With r2SCAN shifted to the HSE06 gap with spin–orbit coupling, we obtain for LiNbI6 (C2/m) a calculated absorption threshold measured from the band-gap energy of 0.12 eV, a direct absorption edge (α = 10 μm⁻¹) of 1.21 eV, a 589 nm absorption coefficient due to k-conserving transitions of 34 per μm and an ideal PCE at 0.5 μm absorber thickness (direct transitions only) of 22.3 %.
Calculations on Sc<sub>3</sub>NiRu<sub>2</sub>In<sub>3</sub> (P-62m) with DFT-r2SCAN yield an Im ε<sub>inter</sub> at ħω = 0.5 eV of 100, an Im ε<sub>inter</sub> at ħω = 0.75 eV of 74, an Im ε<sub>inter</sub> at ħω = 1 eV of 29, an Im ε<sub>inter</sub> at ħω = 1.25 eV of 23, an Im ε<sub>inter</sub> at ħω = 1.5 eV of 19 and an Im ε<sub>inter</sub> at ħω = 2 eV of 17.